| Formula | Symmetry | Case | Method | Remark | Ionization potential [eV] |
|---|---|---|---|---|---|
| rhombohedral S₂Sb₂Te | R3m, No. 160 | two-dimensional (2D) nanosheet, 1 layer thick | rVV10 | doubtful | 5.2 |
| Hf3S2SeTe3 | P31m | sheet, 2 layers | r2SCAN+rVV10 | - | 4.9 |
| tetragonal AlCa₄Sn₃ (101) surface | I4/mcm, No. 140 | t_film = 10.6 Å | GGA-PBEsol | - | 3.4 |
| monoclinic FeRhS₄ (010) surface | P2₁/c, No. 14 | t_film = 11.0 Å | r2SCAN+rVV10 | - | 5.0 |
| rhombohedral CdGa₄SSb₄ (112̄0) surface | R3m, No. 160 | t_film = 6.4 Å | r2SCAN meta-GGA | - | 5.0 |
| stetindite (cerium(IV) silicate) | - | (110) slab, t_film = 4.9 Å | HSE06 hybrid DFT | - | 8.4 |
| orthorhombic KNa₂P (100) surface | Pmmn, No. 59 | t_film = 14.7 Å | GGA-PBEsol | - | 3.2 |
| hexagonal CePdSb (112̄0) surface | P6₃/mmc, No. 194 | t_film = 4.6 Å | r2SCAN+SOC | - | 4.1 |
| monoclinic I₂Pb₃S₂ (001) surface | C2/m, No. 12 | t_film = 16.2 Å | WC | - | 5.5 |
| monoclinic O₈SrV₃ (100) surface | C2/m, No. 12 | t_film = 4.3 Å | r2SCAN+rVV10 | - | 6.0 |
| HfS₄Sn | - | two-dimensional (2D) nanosheet | TASK | - | 7.2 |
| BaCdBiF | P4/nmm | (100) surface, 4.6 Å film | GAM | - | 3.2 |
| trigonal Pb₆STe₅ (101̄0) surface | P3̄m1, No. 164 | t_film = 3.9 Å | HISS+SOC | - | 4.8 |
| monoclinic Ca₂IN₂ (010) surface | C2/c, No. 15 | t_film = 8.1 Å | HSEsol | doubtful: this k-mesh is coarse for a metal | 3.6 |
| trigonal IrNaS₂ (101̄0) surface | P3̄m1, No. 164 | t_film = 6.3 Å | HSE06 hybrid DFT | - | 5.5 |
| Hg3Zn2Te5 | C2 | (100) surface, 10.0 Å film | HISS | - | 6.0 |